First-principles data

1. CaTm₅MgS₈ (space group #71): r2SCAN contrast of the reflectance between polarisations at 555 nm 9 points
2. CaHfZrN3 (space group P3m1), wavelength: 555, thickness: 200: PBEsol contrast of the reflectance between polarisations at 555 nm 3 points
3. PbCuOSe (space group #129): r2SCAN contrast of the reflectance between polarisations at 555 nm 4 points
4. Y₂ZrN₃ (space group #164): r2SCAN contrast of the reflectance between polarisations at 555 nm 2 points
5. Sc₅Zr₂TiN₈ (space group #166): r2SCAN contrast of the reflectance between polarisations at 555 nm 5 points
6. K₆ThB₄₈ (space group #221): r2SCAN contrast of the reflectance between polarisations at 555 nm 0 points
7. Sc2NF2 (space group P-3m1): r2SCAN contrast of the reflectance between polarisations at 555 nm 31 points
8. KMo₄O₆ (space group #127): r2SCAN contrast of the reflectance between polarisations at 555 nm 11 points
9. MgTi₃N₄ (space group #221): r2SCAN contrast of the reflectance between polarisations at 555 nm 0 points
10. Sc₄SbTeBr₄ (space group #10): r2SCAN contrast of the reflectance between polarisations at 555 nm 10 points
11. La₃Mg₂P₂S₂ (space group #166): r²SCAN+rVV10 contrast of the reflectance between polarisations at 555 nm 2 points
12. Al15Si3P11 (space group Pmm2): r2SCAN contrast of the reflectance between polarisations at 555 nm 12 points